Simulation summary

1. bare Cu(111), inhibitor layer of 1,2-ethanedithiol (bound by ethanedithiol → C2H5S2* + ½ H2), 1.48 nm² cell: optB88-vdW//r²SCAN+rVV10 (remark: r2SCAN+rVV10 missed its lab check on layers' densities and losses) saturation coverage (until sites run out or further molecules gain over 1.2 eV less than the first) 6.1 molecules per nm²
2. amorphous HfO₂ with 6.7×10¹⁴ OH/cm², inhibitor layer of pentanenitrile (bound by BuCN + H* → C5H10N*), supercell area of 1.19 nm²: HSE06-D3(BJ)//r²SCAN+rVV10 (remark: r2SCAN+rVV10 missed its lab check on layers' densities and losses; one patch of a glass that a learned potential made; this layer may not form) saturation coverage (until sites run out or further molecules gain over 0.5 eV less than the first) 3.3 molecules per nm²